First-principles data

[PBE] C3GeMo3Sn [#156]: density of states N(E) averaged over approximately E_F ± 0.2 eV = 0.518 states/eV per atom